With r2SCAN, we obtain for Ba2Pd3 [R-3m] a density of electronic states g(E) within roughly 0.2 eV on either side of the Fermi level of 0.139 states/eV per atom.
With PBEsol, we obtain for MnPd5Si [P4/mmm] (biaxial ε∥ = +2.4%, (001) plane) a density of electronic states g(E) within roughly 0.2 eV on either side of the Fermi level of 0.334 states/eV per atom, a near-EF spin polarization of 18.27 %, a largest on-site spin moment of 3.827 Bohr magnetons, a spin-orbit-induced magnetic anisotropy energy (positive for an easy axis) of -0.033 meV per atom, a MAE density (easy axis if positive) of -0.353 MJ/m³ and an orbital part of the moment on the most strongly magnetic element of 0.013 Bohr magnetons.
Calculations on ScRuNiGe2 [I-4m2] with r2SCAN yield a density of electronic states g(E) within roughly 0.2 eV on either side of the Fermi level of 0.459 states/eV per atom.
Calculations on Y4AsP2Se [P2/m] with LDA+SOC yield a density of electronic states g(E) within roughly 0.2 eV on either side of the Fermi level of 0.221 states/eV per atom.